Q: What does transition-state theory on HSE06-D3(BJ)//r²SCAN+rVV10 give for H2 adsorbed on methylated amorphous SiO2 (a model of SiOCH), with 2.8 Si-CH3 and 1.4 OH per nm², carrying the product of C-H* + RuO4 → C-(RuO4·H)* (1.45 nm² cell, gas at 10 Pa) (remark: not checked against measurements; one patch of a glass that a learned potential made; the slab may have a lower form)?
A: The log10 of the equilibrium fractional coverage by the intact molecule, ignoring reactions (250 °C) is -8.0.